Relaxed structures from a DFT study of a neutral Ca atom on Al's site in clean AlN(11-20)

They can include metastable forms, forms that only their symmetry keeps from distorting, and reference structures, such as a clean host or a free molecule. Many lattices were held, and may come from another functional. Learned potentials proposed many of the starting structures, and made any amorphous part.

A slab (63 Al, 1 Ca, 16 H and 64 N atoms, net moment 1 μB), relaxed in r2SCAN+rVV10 with the first 32 atoms held:
144
Lattice="10.7519 0 0 0 9.9456 0 0 0 25" pbc="T T F"
H 1.041 1.994 6
H 6.417 1.994 6
H 4.335 4.48 6
H 9.71 4.48 6
H 1.041 6.966 6
H 6.417 6.966 6
H 4.335 9.453 6
H 9.71 9.453 6
H 4.064 2.213 6.469
H 9.44 2.213 6.469
H 1.312 4.699 6.469
H 6.688 4.699 6.469
H 4.064 7.186 6.469
H 9.44 7.186 6.469
H 1.312 9.672 6.469
H 6.688 9.672 6.469
Al 3.584 0 7.3
Al 8.96 0 7.3
N 3.584 1.898 7.3
N 8.96 1.898 7.3
Al 1.792 2.486 7.3
Al 7.168 2.486 7.3
N 1.792 4.385 7.3
N 7.168 4.385 7.3
Al 3.584 4.973 7.3
Al 8.96 4.973 7.3
N 3.584 6.871 7.3
N 8.96 6.871 7.3
Al 1.792 7.459 7.3
Al 7.168 7.459 7.3
N 1.792 9.357 7.3
N 7.168 9.357 7.3
Al 0.872 0.026 8.841
Al 6.248 0.026 8.841
Al 4.504 2.513 8.841
Al 9.88 2.513 8.84
Al 0.872 4.999 8.841
Al 6.247 4.999 8.841
Al 4.504 7.485 8.841
Al 9.88 7.485 8.841
N 0.91 1.914 8.864
N 6.286 1.914 8.864
N 4.465 4.401 8.865
N 9.842 4.401 8.863
N 0.91 6.887 8.863
N 6.286 6.887 8.864
N 4.466 9.373 8.864
N 9.842 9.373 8.864
Al 3.577 0.021 10.405
Al 8.953 0.021 10.404
N 3.59 1.917 10.387
N 8.966 1.917 10.386
Al 1.8 2.508 10.403
Al 7.175 2.508 10.404
N 1.786 4.404 10.386
N 7.161 4.404 10.386
Al 3.577 4.993 10.408
Al 8.952 4.993 10.404
N 3.59 6.89 10.388
N 8.966 6.89 10.387
Al 1.8 7.48 10.403
Al 7.175 7.48 10.404
N 1.786 9.376 10.388
N 7.162 9.376 10.388
Al 0.893 0.02 11.943
Al 6.27 0.019 11.944
Al 4.485 2.507 11.942
Al 9.859 2.508 11.94
N 9.853 4.404 11.949
Al 0.895 4.992 11.943
Al 6.268 4.992 11.947
Al 4.484 7.477 11.943
Al 9.86 7.478 11.942
N 0.898 1.917 11.951
N 6.275 1.915 11.95
N 4.477 4.403 11.955
N 0.9 6.89 11.951
N 6.274 6.89 11.952
N 4.478 9.375 11.953
N 9.853 9.376 11.952
Al 3.583 0.019 13.503
Al 8.957 0.02 13.502
N 3.586 1.914 13.492
N 8.958 1.916 13.492
Al 1.797 2.506 13.5
Al 7.166 2.514 13.501
N 1.801 4.401 13.488
N 7.158 4.409 13.495
Al 3.592 4.986 13.519
Al 8.952 4.986 13.503
N 3.588 6.885 13.494
N 8.962 6.886 13.494
Al 1.799 7.477 13.499
Al 7.169 7.469 13.503
N 1.793 9.374 13.494
N 7.169 9.367 13.498
Al 0.895 0.016 15.035
Al 6.263 0.008 15.032
N 6.272 1.9 15.045
Al 4.484 2.508 15.033
Al 9.867 2.505 15.025
N 9.876 4.403 15.037
Al 0.908 4.992 15.028
Al 4.484 7.469 15.034
Al 9.87 7.478 15.025
N 0.909 1.913 15.052
N 4.467 4.402 15.081
Al 6.272 4.982 15.09
N 0.912 6.894 15.051
N 6.277 6.894 15.063
N 4.469 9.368 15.058
N 9.848 9.377 15.056
N 7.223 4.383 16.545
Al 8.948 0.007 16.647
N 3.583 1.885 16.593
N 8.96 1.894 16.595
Al 1.811 2.504 16.639
Al 7.184 2.533 16.594
N 1.783 4.395 16.599
Al 8.948 4.978 16.602
N 3.588 6.874 16.604
N 8.971 6.884 16.598
Al 1.805 7.452 16.645
Al 7.189 7.455 16.619
N 1.792 9.352 16.615
N 7.161 9.37 16.629
Al 3.571 9.942 16.646
Al 3.601 4.973 16.717
Al 10.014 2.6 17.936
Al 10.032 7.574 17.944
Al 0.734 0.118 17.958
Al 6.103 0.186 17.951
Al 4.572 2.65 17.956
Al 0.734 5.066 17.967
Al 4.603 7.557 17.963
N 0.894 1.885 18.128
N 6.264 1.974 18.147
N 0.899 6.836 18.14
N 9.854 9.337 18.144
N 9.817 4.37 18.157
N 6.287 6.908 18.178
N 4.5 9.339 18.154
N 4.368 4.383 18.26
Ca 6.56 4.635 18.762

A slab (63 Al, 1 Ca, 16 H and 64 N atoms, net moment 1 μB), relaxed in r2SCAN+rVV10 with the first 32 atoms held:
144
Lattice="10.7519 0 0 0 9.9456 0 0 0 25" pbc="T T F"
H 1.041 1.994 6
H 6.417 1.994 6
H 4.335 4.48 6
H 9.71 4.48 6
H 1.041 6.966 6
H 6.417 6.966 6
H 4.335 9.453 6
H 9.71 9.453 6
H 4.064 2.213 6.469
H 9.44 2.213 6.469
H 1.312 4.699 6.469
H 6.688 4.699 6.469
H 4.064 7.186 6.469
H 9.44 7.186 6.469
H 1.312 9.672 6.469
H 6.688 9.672 6.469
Al 3.584 0 7.3
Al 8.96 0 7.3
N 3.584 1.898 7.3
N 8.96 1.898 7.3
Al 1.792 2.486 7.3
Al 7.168 2.486 7.3
N 1.792 4.385 7.3
N 7.168 4.385 7.3
Al 3.584 4.973 7.3
Al 8.96 4.973 7.3
N 3.584 6.871 7.3
N 8.96 6.871 7.3
Al 1.792 7.459 7.3
Al 7.168 7.459 7.3
N 1.792 9.357 7.3
N 7.168 9.357 7.3
Al 0.87 0.026 8.839
Al 6.248 0.026 8.843
Al 4.505 2.512 8.84
Al 9.879 2.512 8.843
Al 0.871 4.998 8.84
Al 6.249 4.999 8.843
Al 4.505 7.485 8.84
Al 9.879 7.485 8.843
N 0.909 1.914 8.861
N 6.287 1.914 8.861
N 4.466 4.4 8.863
N 9.84 4.401 8.866
N 0.909 6.886 8.863
N 6.287 6.887 8.865
N 4.466 9.373 8.864
N 9.84 9.373 8.866
Al 3.577 0.021 10.403
Al 8.95 0.021 10.407
N 3.589 1.917 10.384
N 8.966 1.917 10.39
Al 1.797 2.506 10.4
Al 7.176 2.509 10.401
N 1.786 4.403 10.386
N 7.163 4.406 10.391
Al 3.578 4.992 10.403
Al 8.952 4.993 10.409
N 3.589 6.89 10.386
N 8.965 6.89 10.391
Al 1.798 7.48 10.401
Al 7.174 7.479 10.406
N 1.785 9.376 10.385
N 7.16 9.375 10.391
Al 0.886 0.019 11.936
Al 6.271 0.026 11.949
N 0.89 1.916 11.942
N 6.281 1.921 11.938
Al 4.488 2.502 11.939
N 4.479 4.401 11.949
Al 0.889 4.992 11.939
N 0.894 6.888 11.947
Al 4.485 7.479 11.939
Al 9.854 7.478 11.948
Al 9.851 2.504 11.953
N 9.85 4.402 11.96
Al 6.272 4.988 11.953
N 6.274 6.886 11.955
N 4.478 9.376 11.952
N 9.847 9.376 11.957
Al 3.576 0.021 13.495
Al 8.949 0.022 13.512
N 3.566 1.915 13.478
N 8.962 1.919 13.515
Al 1.791 2.506 13.483
Al 7.157 2.498 13.519
N 1.792 4.403 13.49
N 7.166 4.406 13.514
Al 3.585 4.988 13.495
Al 8.957 4.982 13.519
N 3.582 6.884 13.487
N 8.959 6.88 13.504
Al 1.791 7.474 13.492
Al 7.171 7.48 13.501
N 1.785 9.369 13.485
N 7.167 9.367 13.503
Al 0.871 0.019 15.013
Al 6.25 0.025 15.036
N 0.923 1.917 15.035
N 6.209 1.87 14.966
Al 4.492 2.503 15.009
N 4.486 4.404 15.044
Al 0.891 4.981 15.03
N 0.9 6.878 15.044
Al 4.482 7.469 15.022
Al 9.86 7.473 15.039
Al 9.867 2.496 15.07
N 9.846 4.408 15.082
Al 6.286 5.007 15.065
N 6.278 6.924 15.061
N 4.454 9.358 15.057
N 9.837 9.36 15.055
Al 3.531 0.019 16.592
N 3.598 1.905 16.595
Al 1.821 2.478 16.609
N 1.807 4.371 16.601
Al 3.592 4.923 16.621
N 3.564 6.821 16.577
N 8.986 6.922 16.647
Al 1.795 7.46 16.613
Al 7.183 7.469 16.65
N 1.766 9.357 16.571
N 9.19 1.829 16.675
N 7.165 4.634 16.681
Al 8.964 5.01 16.682
N 7.159 9.421 16.676
Al 9.005 9.933 16.684
Ca 7.07 2.381 16.998
Al 0.78 0.122 17.973
Al 10.17 2.6 17.987
Al 0.774 5.086 17.962
Al 6.085 5.236 17.995
Al 4.479 7.533 17.978
Al 10.07 7.579 17.994
N 4.547 4.301 18.131
N 0.951 6.847 18.14
N 4.288 9.291 18.131
Al 6.044 9.706 18.124
N 1.059 1.882 18.198
Al 4.39 2.507 18.155
N 9.9 4.36 18.163
N 6.192 7.032 18.204
N 9.906 9.335 18.198
N 5.742 1.44 18.767

A slab (63 Al, 1 Ca, 16 H and 64 N atoms, net moment 1 μB), relaxed in r2SCAN+rVV10 with the first 32 atoms held:
144
Lattice="10.7519 0 0 0 9.9456 0 0 0 25" pbc="T T F"
H 1.041 1.994 6
H 6.417 1.994 6
H 4.335 4.48 6
H 9.71 4.48 6
H 1.041 6.966 6
H 6.417 6.966 6
H 4.335 9.453 6
H 9.71 9.453 6
H 4.064 2.213 6.469
H 9.44 2.213 6.469
H 1.312 4.699 6.469
H 6.688 4.699 6.469
H 4.064 7.186 6.469
H 9.44 7.186 6.469
H 1.312 9.672 6.469
H 6.688 9.672 6.469
Al 3.584 0 7.3
Al 8.96 0 7.3
N 3.584 1.898 7.3
N 8.96 1.898 7.3
Al 1.792 2.486 7.3
Al 7.168 2.486 7.3
N 1.792 4.385 7.3
N 7.168 4.385 7.3
Al 3.584 4.973 7.3
Al 8.96 4.973 7.3
N 3.584 6.871 7.3
N 8.96 6.871 7.3
Al 1.792 7.459 7.3
Al 7.168 7.459 7.3
N 1.792 9.357 7.3
N 7.168 9.357 7.3
Al 0.871 0.025 8.843
Al 6.249 0.023 8.842
Al 4.506 2.509 8.841
Al 9.879 2.51 8.845
Al 0.873 4.997 8.84
Al 6.245 5.003 8.825
Al 4.504 7.486 8.842
Al 9.88 7.483 8.845
N 0.911 1.913 8.866
N 6.287 1.909 8.862
N 4.466 4.398 8.86
N 9.846 4.398 8.861
N 0.912 6.886 8.866
N 6.285 6.89 8.864
N 4.464 9.373 8.865
N 9.84 9.373 8.868
N 7.16 4.402 10.342
Al 3.578 0.019 10.407
Al 8.951 0.018 10.412
N 3.592 1.916 10.389
N 8.965 1.916 10.398
Al 1.8 2.502 10.408
Al 7.172 2.508 10.405
N 1.796 4.4 10.383
Al 3.583 4.99 10.399
Al 8.952 4.984 10.402
N 3.593 6.885 10.391
N 8.968 6.884 10.393
Al 1.802 7.479 10.406
Al 7.177 7.476 10.408
N 1.787 9.374 10.39
N 7.162 9.37 10.389
Al 0.889 0.009 11.946
Al 6.267 0.012 11.944
N 6.264 1.895 11.945
Al 4.485 2.499 11.948
N 9.885 4.398 11.935
Al 0.891 4.994 11.923
Al 6.297 4.985 11.913
Al 4.491 7.469 11.947
N 0.901 1.904 11.955
Al 9.863 2.502 11.955
N 4.479 4.405 11.963
N 0.904 6.887 11.956
N 6.282 6.891 11.963
Al 9.857 7.469 11.953
N 4.474 9.361 11.955
N 9.853 9.365 11.959
N 7.289 4.309 13.295
Al 8.974 0.004 13.522
N 3.567 1.884 13.48
N 8.996 1.888 13.522
Al 1.781 2.489 13.511
Al 7.202 2.472 13.48
N 1.743 4.39 13.494
Al 3.514 5.004 13.459
Al 8.982 4.973 13.489
N 3.586 6.89 13.511
N 8.964 6.881 13.513
Al 1.782 7.467 13.517
Al 7.171 7.503 13.525
N 1.776 9.36 13.506
N 7.175 9.414 13.5
Al 3.566 9.945 13.496
Al 4.492 7.527 15.047
Al 0.883 0.005 15.053
Al 6.283 0.005 15.074
N 0.911 1.909 15.081
N 6.295 1.987 15.113
Al 4.433 2.373 15.06
Al 9.856 2.489 15.078
N 4.088 4.253 15.08
N 9.82 4.393 15.107
Ca 6.25 4.84 15.141
Al 0.869 4.967 15.065
N 0.902 6.865 15.074
N 6.284 7.1 15.094
Al 9.851 7.448 15.068
N 4.45 9.432 15.073
N 9.844 9.351 15.088
N 3.584 6.859 16.606
N 1.784 9.34 16.614
N 3.576 1.866 16.665
N 9.006 1.871 16.675
Al 1.805 2.462 16.683
N 1.76 4.362 16.653
Al 3.511 4.982 16.727
N 8.969 6.855 16.664
Al 1.804 7.456 16.651
Al 7.185 7.49 16.689
N 7.181 9.393 16.671
Al 3.555 9.929 16.685
Al 8.97 9.932 16.698
Al 7.225 2.44 16.811
Al 8.998 4.954 16.777
N 7.321 4.275 17.027
Al 0.759 0.072 18.002
Al 6.085 0.055 18.031
Al 4.642 2.574 17.999
Al 10.067 2.563 18.031
Al 4.625 7.538 17.977
Al 10.038 7.556 18.005
Al 0.798 5.093 18.051
Al 6.158 5.076 18.137
N 0.942 1.833 18.189
N 6.237 1.808 18.242
N 9.961 4.333 18.242
N 4.495 4.358 18.151
N 0.936 6.861 18.175
N 6.267 6.858 18.184
N 4.444 9.293 18.167
N 9.873 9.315 18.19

A slab (63 Al, 1 Ca, 16 H and 64 N atoms, net moment 1 μB), relaxed in r2SCAN+rVV10 with the first 32 atoms held:
144
Lattice="10.7519 0 0 0 9.9456 0 0 0 25" pbc="T T F"
H 1.041 1.994 6
H 6.417 1.994 6
H 4.335 4.48 6
H 9.71 4.48 6
H 1.041 6.966 6
H 6.417 6.966 6
H 4.335 9.453 6
H 9.71 9.453 6
H 4.064 2.213 6.469
H 9.44 2.213 6.469
H 1.312 4.699 6.469
H 6.688 4.699 6.469
H 4.064 7.186 6.469
H 9.44 7.186 6.469
H 1.312 9.672 6.469
H 6.688 9.672 6.469
Al 3.584 0 7.3
Al 8.96 0 7.3
N 3.584 1.898 7.3
N 8.96 1.898 7.3
Al 1.792 2.486 7.3
Al 7.168 2.486 7.3
N 1.792 4.385 7.3
N 7.168 4.385 7.3
Al 3.584 4.973 7.3
Al 8.96 4.973 7.3
N 3.584 6.871 7.3
N 8.96 6.871 7.3
Al 1.792 7.459 7.3
Al 7.168 7.459 7.3
N 1.792 9.357 7.3
N 7.168 9.357 7.3
Al 0.869 0.023 8.842
Al 6.25 0.028 8.841
N 6.287 1.912 8.83
Al 4.506 2.508 8.838
Al 9.874 2.51 8.844
Al 0.868 4.999 8.842
Al 6.248 4.996 8.844
Al 4.505 7.484 8.844
Al 9.877 7.483 8.845
N 0.901 1.912 8.859
N 4.464 4.398 8.868
N 9.838 4.399 8.869
N 0.909 6.886 8.867
N 6.286 6.882 8.864
N 4.465 9.373 8.871
N 9.839 9.371 8.867
Al 3.567 0.021 10.407
Al 8.954 0.02 10.412
N 3.556 1.915 10.364
N 8.969 1.92 10.403
Al 1.793 2.511 10.389
Al 7.159 2.499 10.379
N 1.781 4.407 10.394
N 7.156 4.407 10.401
Al 3.575 4.991 10.407
Al 8.952 4.981 10.417
N 3.587 6.884 10.393
N 8.97 6.877 10.398
Al 1.797 7.474 10.409
Al 7.18 7.475 10.399
N 1.78 9.368 10.392
N 7.172 9.356 10.379
N 6.15 1.828 11.751
Al 0.896 0.019 11.949
N 0.948 1.915 11.948
Al 4.456 2.498 11.907
Al 9.869 7.471 11.946
N 9.863 9.354 11.949
Al 6.238 9.936 11.908
Al 9.9 2.495 11.959
N 4.473 4.403 11.966
N 9.855 4.404 11.976
Al 0.896 4.984 11.958
Al 6.269 5.025 11.959
N 0.909 6.881 11.97
N 6.264 6.935 11.955
Al 4.466 7.473 11.953
N 4.441 9.356 11.972
Al 3.577 0.007 13.524
N 9.218 1.825 13.527
N 3.614 1.913 13.536
Al 1.799 2.488 13.523
N 1.793 4.387 13.523
N 7.156 4.623 13.536
Al 3.583 4.974 13.519
Al 8.958 5.021 13.523
N 3.581 6.87 13.522
N 8.984 6.929 13.523
Al 1.79 7.472 13.523
Al 7.17 7.465 13.524
N 1.781 9.374 13.524
N 7.154 9.44 13.544
Al 9.017 9.935 13.526
Ca 7.105 2.38 13.627
Al 0.895 0.013 15.075
N 0.962 1.912 15.124
Al 4.379 2.505 15.139
Al 9.924 2.495 15.063
N 4.469 4.398 15.103
N 9.852 4.401 15.088
Al 0.898 4.98 15.064
Al 6.26 5.052 15.072
N 0.916 6.877 15.091
N 6.264 6.952 15.123
Al 4.449 7.457 15.071
Al 9.873 7.468 15.073
N 4.419 9.343 15.102
N 9.859 9.353 15.118
Al 6.229 9.824 15.142
N 6.086 1.765 15.521
N 8.967 6.858 16.649
N 3.536 1.882 16.711
N 8.969 1.897 16.651
Al 1.782 2.489 16.725
N 1.785 4.382 16.66
N 7.166 4.395 16.656
Al 3.562 4.971 16.699
Al 8.96 4.971 16.675
N 3.576 6.859 16.66
Al 7.193 7.442 16.716
Al 1.794 7.45 16.689
N 1.776 9.342 16.661
N 7.187 9.319 16.695
Al 3.544 9.932 16.698
Al 8.957 9.935 16.687
Al 7.229 2.526 16.81
Al 0.727 0.092 18.018
Al 6.117 0.067 18.015
Al 4.616 2.578 18.021
Al 10.022 2.585 18.019
Al 0.724 5.078 18.009
Al 6.104 5.085 18.012
Al 4.634 7.558 18.004
Al 10.012 7.561 18.009
N 0.89 1.859 18.215
N 6.268 1.852 18.25
N 4.484 4.342 18.185
N 9.844 4.349 18.182
N 0.892 6.841 18.188
N 6.267 6.843 18.204
N 4.476 9.327 18.182
N 9.842 9.327 18.197

A slab (63 Al, 1 Ca, 16 H and 64 N atoms, net moment 1 μB), relaxed in r2SCAN+rVV10 with the first 32 atoms held:
144
Lattice="10.7519 0 0 0 9.9456 0 0 0 25" pbc="T T F"
H 1.041 1.994 6
H 6.417 1.994 6
H 4.335 4.48 6
H 9.71 4.48 6
H 1.041 6.966 6
H 6.417 6.966 6
H 4.335 9.453 6
H 9.71 9.453 6
H 4.064 2.213 6.469
H 9.44 2.213 6.469
H 1.312 4.699 6.469
H 6.688 4.699 6.469
H 4.064 7.186 6.469
H 9.44 7.186 6.469
H 1.312 9.672 6.469
H 6.688 9.672 6.469
Al 3.584 0 7.3
Al 8.96 0 7.3
N 3.584 1.898 7.3
N 8.96 1.898 7.3
Al 1.792 2.486 7.3
Al 7.168 2.486 7.3
N 1.792 4.385 7.3
N 7.168 4.385 7.3
Al 3.584 4.973 7.3
Al 8.96 4.973 7.3
N 3.584 6.871 7.3
N 8.96 6.871 7.3
Al 1.792 7.459 7.3
Al 7.168 7.459 7.3
N 1.792 9.357 7.3
N 7.168 9.357 7.3
Al 0.875 0.023 8.849
Al 6.237 0.017 8.837
N 6.271 1.892 8.847
Al 9.89 2.507 8.844
N 9.872 4.397 8.839
Al 0.883 5.009 8.835
Al 6.238 5.012 8.798
Al 9.88 7.489 8.847
N 0.916 1.909 8.867
Al 4.496 2.511 8.853
N 4.457 4.408 8.882
N 0.912 6.894 8.87
N 6.288 6.899 8.88
Al 4.494 7.48 8.86
N 4.455 9.366 8.872
N 9.842 9.373 8.867
N 7.322 4.291 10.12
Al 3.563 0.019 10.415
Al 8.973 0.017 10.422
N 3.576 1.902 10.385
N 9.003 1.903 10.406
Al 7.2 2.43 10.376
Al 1.791 2.511 10.419
N 1.733 4.407 10.388
Al 3.527 4.989 10.432
Al 9.018 5.005 10.385
N 3.584 6.895 10.412
N 8.967 6.899 10.404
Al 1.792 7.479 10.427
Al 7.171 7.532 10.429
N 1.771 9.374 10.407
N 7.17 9.435 10.39
Al 0.893 0.022 11.973
Al 6.263 0.01 11.979
N 0.905 1.924 11.982
N 6.282 1.987 11.99
Al 4.417 2.484 11.977
Al 9.861 2.505 11.979
N 4.22 4.32 11.986
N 9.827 4.412 11.991
Ca 6.345 4.863 11.998
Al 0.89 4.987 11.98
N 0.895 6.885 11.981
N 6.285 7.113 11.988
Al 4.481 7.512 11.975
Al 9.855 7.475 11.977
N 4.449 9.422 11.981
N 9.851 9.37 11.983
N 8.998 1.9 13.544
Al 3.534 4.986 13.546
N 3.579 6.893 13.531
N 8.961 6.896 13.544
Al 1.786 7.476 13.541
N 1.776 9.372 13.533
Al 3.569 0.016 13.552
Al 8.978 0.014 13.55
N 3.571 1.9 13.562
Al 7.196 2.425 13.613
Al 1.785 2.509 13.553
N 1.737 4.405 13.565
Al 9.025 5.003 13.607
Al 7.166 7.53 13.553
N 7.174 9.435 13.562
N 7.333 4.284 13.868
Al 0.89 0.016 15.084
Al 6.256 0.01 15.112
N 0.907 1.913 15.11
Al 4.479 2.504 15.089
Al 9.868 2.503 15.102
N 4.469 4.41 15.106
Al 0.9 5 15.116
N 0.904 6.897 15.106
N 6.285 6.898 15.113
Al 4.479 7.469 15.078
Al 9.859 7.48 15.098
N 4.463 9.367 15.102
N 9.845 9.375 15.113
N 6.266 1.896 15.15
N 9.875 4.403 15.163
Al 6.266 4.998 15.194
Al 3.568 0.009 16.695
Al 8.943 0.008 16.708
N 3.585 1.905 16.663
N 8.958 1.906 16.671
Al 1.806 2.491 16.703
Al 7.175 2.492 16.738
N 1.798 4.387 16.675
Al 3.573 4.978 16.712
Al 8.946 4.976 16.744
N 3.583 6.871 16.655
N 8.957 6.872 16.671
Al 1.806 7.469 16.697
Al 7.178 7.465 16.72
N 1.79 9.362 16.653
N 7.164 9.358 16.678
N 7.162 4.389 16.76
Al 0.739 0.105 18.015
Al 6.103 0.102 18.035
Al 4.632 2.589 18.031
Al 10.021 2.592 18.032
Al 0.747 5.079 18.036
Al 4.625 7.573 18.016
Al 10.02 7.568 18.023
Al 6.097 5.087 18.093
N 0.902 1.87 18.193
N 6.264 1.866 18.222
N 4.463 4.358 18.214
N 9.867 4.358 18.225
N 0.903 6.849 18.19
N 6.259 6.859 18.212
N 4.463 9.337 18.19
N 9.857 9.334 18.193
